Simulation summary

Crystal & Symmetry & Functional & Result \\
\hline
CuAlSeS & Cc, monoclinic & DFT-r2SCAN & m*$_{DOS}$ (electrons) 0.20 m_e; effective density of states for electrons at T = 300 K 2.2e+18 per cm³; energy of the next conduction band above the lowest one 0.19 eV; effective hole mass 0.92 m_e; hole DOS effective mass 1.1 m_e; 300 K effective density of valence-band states N$_V$ 2.9e+19 per cm³ \\
Fr$_3$YF$_7$ & Cm, monoclinic & DFT-r2SCAN & m*$_{DOS}$ (electrons) 2.9 m_e; effective density of states for electrons at T = 300 K 1.2e+20 per cm³; effective hole mass 4.3 m_e; hole DOS effective mass 7.2 m_e; 300 K effective density of valence-band states N$_V$ 4.8e+20 per cm³; splitting between the top valence band and the next same-spin band 0.08 eV \\
KEuPSe4 & Pnma & r²SCAN+rVV10 & m*$_{DOS}$ (electrons) 1.4 m_e; effective density of states for electrons at T = 300 K 4.4e+19 per cm³; energy distance to the next-lowest conduction band with the same spin orientation 0.00 eV; E$_{CBM}$(opposite spin) − E$_{CBM}$ 0.04 eV; hole DOS effective mass 20 m_e; 300 K effective density of valence-band states N$_V$ 2.3e+21 per cm³ \\
IBrCl$_2$ & P$\bar{1}$, triclinic & r²SCAN+rVV10 & m*$_{DOS}$ (electrons) 1.8 m_e; effective density of states for electrons at T = 300 K 6.3e+19 per cm³; energy of the next conduction band above the lowest one 0.21 eV; effective hole mass 2.1 m_e; hole DOS effective mass 2.8 m_e; 300 K effective density of valence-band states N$_V$ 1.2e+20 per cm³ \\
CsI$_3$ & Pnma, orthorhombic & r²SCAN+rVV10 & m*$_{DOS}$ (electrons) 6.6 m_e; effective density of states for electrons at T = 300 K 4.3e+20 per cm³; energy of the next conduction band above the lowest one 0.00 eV; effective hole mass 3.1 m_e; hole DOS effective mass 4.9 m_e; 300 K effective density of valence-band states N$_V$ 2.8e+20 per cm³ \\
K2Ru(NO)(NO2)2Cl3 & P21/m & DFT-r2SCAN & m*$_{DOS}$ (electrons) 7.7 m_e; effective density of states for electrons at T = 300 K 5.4e+20 per cm³; energy of the next conduction band above the lowest one 0.01 eV; effective hole mass 8.8 m_e; hole DOS effective mass 11 m_e; 300 K effective density of valence-band states N$_V$ 9.2e+20 per cm³ \\
SrCrThN$_4$ & P2$_1$/m, monoclinic & DFT-r2SCAN & m*$_{DOS}$ (electrons) 3.2 m_e; effective density of states for electrons at T = 300 K 1.4e+20 per cm³; energy of the next conduction band above the lowest one 0.24 eV; effective hole mass 2.2 m_e; hole DOS effective mass 7.3 m_e; 300 K effective density of valence-band states N$_V$ 4.9e+20 per cm³ \\
NaPtRhO$_4$ & Imma, orthorhombic & DFT-r2SCAN & m*$_{DOS}$ (electrons) 3.4 m_e; effective density of states for electrons at T = 300 K 1.6e+20 per cm³; energy of the next conduction band above the lowest one 0.00 eV; effective hole mass 7.4 m_e; hole DOS effective mass 17 m_e; 300 K effective density of valence-band states N$_V$ 1.7e+21 per cm³ \\
PtC$_8$H$_{12}$S$_4$ & P$\bar{1}$, triclinic & r²SCAN+rVV10 & m*$_{DOS}$ (electrons) 2.9 m_e; effective density of states for electrons at T = 300 K 1.3e+20 per cm³; energy of the next conduction band above the lowest one 2.28 eV; effective hole mass 0.91 m_e; hole DOS effective mass 1.1 m_e; 300 K effective density of valence-band states N$_V$ 2.9e+19 per cm³ \\
Sr2PbMnO6 & P21/c & r²SCAN+U & m*$_{DOS}$ (electrons) 0.62 m_e; effective density of states for electrons at T = 300 K 1.2e+19 per cm³; energy distance to the next-lowest conduction band with the same spin orientation 0.00 eV; E$_{CBM}$(opposite spin) − E$_{CBM}$ 0.75 eV; effective hole mass 4.6 m_e; hole DOS effective mass 7.5 m_e \\
Cs2BaNp2S7 & I4/mmm & r²SCAN+rVV10 & m*$_{DOS}$ (electrons) 11 m_e; effective density of states for electrons at T = 300 K 9.1e+20 per cm³; energy distance to the next-lowest conduction band with the same spin orientation 0.00 eV; effective hole mass 4.2 m_e; hole DOS effective mass 4.9 m_e; 300 K effective density of valence-band states N$_V$ 2.7e+20 per cm³ \\
KAgPaTe$_3$ & Cmcm, orthorhombic & r²SCAN+rVV10 & m*$_{DOS}$ (electrons) 8.7 m_e; effective density of states for electrons at T = 300 K 6.4e+20 per cm³; energy distance to the next-lowest conduction band with the same spin orientation 0.00 eV; hole DOS effective mass 25 m_e; 300 K effective density of valence-band states N$_V$ 3.1e+21 per cm³; splitting between the top valence band and the next same-spin band 0.00 eV \\